GGA-PBEsol predicts that tetragonal WZn7 (space group I4/mmm) (on the lattice of WNi7) has a density of states within about 0.2 eV of the Fermi level of 0.189 states/eV per atom.
SevenNet-0 (machine-learned potential) gives orthorhombic CaVF5 (space group Immm) (remark: not the ground state) a bulk modulus of 69 GPa.
GGA-PBEsol gives orthorhombic GaAlPAs (space group Pmm2) (+2.25% biaxial strain in the (100) plane) a volume of 22.2 Å³/atom.
GGA-PBEsol predicts that V7Ru (space group I4/mmm) has a volume of 12.9 Å³/atom.
mBEEF predicts that orthorhombic BAl4NAs4 (space group Imm2) (remark: doubtful: it includes the strain energy of another functional's geometry) has a formation energy of -0.29 eV/atom.
r2SCAN meta-GGA predicts that cubic MoGa (space group Pm-3m) has a volume of 14.9 Å³/atom.
HSE06 hybrid DFT predicts that SrLu2HfO6 (space group R-3) (+1% biaxial strain in the (0001) plane) has a volume of 15.2 Å³/atom.
AM05 gives HfTi2SiC4 (space group P3m1) a hole mass (harmonic mean over directions) of 1.283 m_e.
PET-MAD-S 1.6 (machine-learned potential) gives rhombohedral TaCrW2C3 (space group R3m) (at 9 GPa) a volume of 10.6 Å³/atom.
GGA-PBEsol gives orthorhombic Zr3Ir2Cu (space group Cmmm) (-3% uniaxial strain along [001]) (remark: doubtful) an energy relative to the unstrained cell of 6.263 meV/atom.
DFT-LDA predicts that cubic TiIr4Cu (space group F-43m) has a volume of 15.1 Å³/atom.
PET-MAD-S 1.6 (machine-learned potential) gives HfTaZr (space group Imma) a shear modulus (Hill average) of 42.41 GPa, a Young's modulus (Hill average) of 111.3 GPa, an energy relative to the P3m1 structure of 74.29 meV/atom, a Poisson's ratio (Hill average) of 0.312, a longitudinal speed of sound in a polycrystal of 3.669 km/s and a transverse speed of sound in a polycrystal of 1.917 km/s.